LiAl3Ti2O9 (space group P3); HSE06 hybrid DFT; calculated E_g: 4.98 eV
potassium samarium molybdenum oxide (KSmMo2O8) (space group I-4); HSE06 hybrid DFT (remark: 4f levels left out); calculated E_g: 4.83 eV
antiferroelectric lead magnesium tungstate; DD-r²SCANH with spin-orbit coupling; calculated E_g: 3.91 eV
zinc gallium iodide (ZnGa2I4) (space group P2_1); r²SCAN+rVV10; calculated E_g: 2.39 eV
Ba3PN (space group Pnma); r²SCAN+rVV10; calculated E_g: 0.52 eV
lithium titanium phosphate (space group R-3c); DD-r²SCANH; calculated E_g: 5.68 eV
AlCuSiSe4 (space group P222); HSE06+D3; calculated E_g: 1.99 eV
ordered Na1.5Li0.5MoO4 (space group P4_332); r2SCAN meta-GGA; calculated E_g: 4.75 eV
intermetallic MgRhAu (space group P4/nmm); r2SCAN meta-GGA; calculated E_g: 0.00 eV
Ba2ZnUO6 (space group Fm-3m); HSE06 hybrid DFT; calculated E_g: 3.60 eV
copper rhenium selenide (Cu2Re3Se6) (space group C2/c); HSE06 hybrid DFT; calculated E_g: 1.49 eV
yttrium oxychloride (space group P4/nmm); HSE06+D3; calculated E_g: 6.38 eV